Calculated properties

We ran PBEsol ΔSCF on HSE06 geometries on an O atom (bonded to 2 Si at 1.65 to 1.66 Å with an angle of 144°; 6.9 Å from the defect's centre; 0.1 Å into the Si from the Si/SiO2 interface at the channel's upper face) at interstitial H (charge -1; 2.7 Å into the amorphous SiO2 from the SiO2/ZrO2 interface nearest the channel's upper face) in a stack of ZrO2/SiO2/Si(001) (remark: atoms' shifts narrowly missed their lab check; one small model of the interface) and found that its ΔEB(O 1s) relative to the same atom in the defect-free system is -0.02 eV, its O 1s core-level shift in the initial-state approximation, with respect to the same atom in the absence of the defect is -0.02 eV and its final-state contribution to the O 1s core-level shift relative to the same atom without the defect is 0.00 eV.

We ran DFT-HSE06 on an O vacancy near the interface of GeO2 on Ge(001) (0.4 Å into the amorphous GeO2 from interface 1, at a site bonded to 2 Ge) (remark: one site in one model) and found that its net spin moment, q = -1 is 1 Bohr magnetons, its shortest Ge–Ge internuclear distance across the vacancy with defect charge q = -1 is 3.21 angstrom and its Hirshfeld spin population of the most spin-polarized atom, Ge, charge state -1 is 0.26 Bohr magnetons.

We ran r2SCAN-D4/SMD//B3LYP-D4 on Al–N oxidation by H2O2(aq) in AlN modeled as the AlCl2(H2O)-NH2 cluster (3 extra explicit H2O, [etchant] = 1 M, multistep oxidation pathway) (remark: this method missed its lab check; B3LYP-D4 and ωB97M-V disagree, so the saddle may be misplaced; the metal has fewer neighbors than in many solids, so may react far more easily than its film; the metal may hold too few waters; ωB97M-V's barriers on metals are below measured ones) and found that its Gibbs free energy barrier at 25 °C (largest rise from the reactants or any preceding minimum) is 116.7 kJ mol⁻¹ and its log10 of the per-bond transition state theory rate in s⁻¹ at 25 °C in 1 M etchant is -7.7.

We ran PBEsol on HSE06 geometries on interstitial O (charge 0; 6.2 Å into the amorphous InGaZnO4 from the interface; nearest its centre are O at 0.0 Å, Zn at 1.9 Å and Zn at 2.0 Å) in a stack of amorphous SiO2 on amorphous InGaZnO4 (remark: atoms' shifts narrowly missed their lab check; one small model of the interface; includes a wider rearrangement of the stack; atoms move off their sites) and found that its initial-state shift in the 1s binding energy of one oxygen atom caused by the defect centered 3.0 Å away is -0.08 eV, its defect-induced O 1s BE shift without final-state effects (one atom 3.1 Å from the defect center, 3rd highest signed value of the 3 site types there) is -0.47 eV, its initial-state defect-induced O 1s BE shift (mean of 2 atoms, 3.1 Å from the defect's centre, 2nd highest of 3 sorts there) is -0.06 eV, its initial-state O 1s core-electron binding energy shift (ΔCEBE) induced by the defect on one atom lying 3.1 Å from its centre, the highest in value of 3 classes at that radius is 1.70 eV, its initial-state contribution to the defect-induced O 1s binding-energy shift ΔEB, averaged over 2 atoms 3.2 Å from the defect center (algebraically lower of 2 distinct shifts at that distance) is -0.07 eV and its defect-induced O 1s XPS binding energy shift in the initial-state approximation for the one atom of the higher-valued of 2 types located 3.2 Å from the center of the defect is 0.03 eV.

When Ta on Rh's site in RhAl (Pm-3m) is calculated with PBEsol on r2SCAN geometries (remark: not checked against measurements), the dissolution energy of Ta with elemental bulk Ta and Rh as reference states is 3.39 eV.

We ran binary-encounter-Bethe (BEB) theory on G0W0 levels//ωB97X-D3(BJ) on gaseous CoO (name: cobalt monoxide) (remark: not checked against measurements) and found that its electron-impact total ionization cross section (TICS) at 70 eV is 5.71 Å², its electron-impact total ionization cross section (TICS) at 100 eV is 5.91 Å², its electron-impact total ionization cross section (TICS) at 200 eV is 5.36 Å², its electron-impact total ionization cross section (TICS) at 500 eV is 3.62 Å² and its electron-impact total ionization cross section (TICS) at 1000 eV is 2.34 Å².

When SrTiO3 in the cubic Pm-3m structure with 6.25% of the Ti atoms replaced by W (1.0×10²¹ cm⁻³) (periodically repeated neutral dopants, lattice constants fixed at the undoped r2SCAN values, no SOC) is calculated with LAK on r2SCAN geometries (remark: not checked against measurements), the Fermi level position with respect to the conduction band edge (EF − Ec) is 0.266 eV.

When the 6-cation-layer unsupported (101) slab of anatase TiO2 (space group I41/amd) (2x1 cell, bare film, Ba-doped at 1 Ti sites with 1 O vacancy, cell area 39 Å², dopants in the 2nd cation layer) is calculated with LDA on r2SCAN+rVV10 geometries (remark: the same calculation in r2SCAN+rVV10 missed its lab check), the energy change on moving Ba out of the middle of the film, negative if favorable is -0.519 eV per Ba.

We ran r2SCAN-D4//ωB97X-D3(BJ) (ωB97X-V for some structures) on the reactant complex of the gas-phase silylation ReCl5 + Si2H6 → Re(SiH3)Cl4 + SiH3Cl (triplet) (remark: not checked against measurements; strong spin-orbit coupling is left out) and found that its enthalpy relative to the separated reactants at 298 K is -10.6 kJ mol⁻¹.

When Be_V in V2AlC (vanadium aluminum carbide) (P63/mmc) is calculated with DFT-r2SCAN (remark: not checked against measurements), the dissolution energy of Be with elemental bulk Be and V as reference states is 2.07 eV.

When the reaction [Ce(H2O)8]³⁺ + C5HF6O2⁻ ⇌ [Ce(C5HF6O2)(H2O)6]²⁺ + 2 H2O in aqueous solution (ligand, in any protonation state: hexafluoroacetylacetonate) is calculated with PBE0-D3(BJ)/SMD//B3LYP-D4 with 12 explicit outer waters (remark: the same calculation in ωB97M-V/SMD missed its lab check; the method's mean absolute error on like measurements is 3.3 log units), the lg K for complex formation at 25 °C is 8.4.

We ran HSE06 on r2SCAN geometries on a Zn atom (bonded to 4 O; 3.09 Å from the defect) at an O vacancy with one H 2.4 Å away (charge -1; as H on metal; the missing O was bonded to 3 In and 1 Ga; the metals nearest to the vacant site are Ga at 1.4 Å, In at 1.9 Å, In at 2.1 Å, In at 2.5 Å and Ga at 3.4 Å) in InGaZnO4 (amorphous) (remark: such values missed their lab check; a learned potential made the glass; it may ionize in a larger cell; metals trap two of the electrons, and in HSE06 such forms are almost never as stable as charge +1) and found that its ⁶⁷Zn quadrupole coupling C_Q (eQV_zz/h) is -18.0 MHz.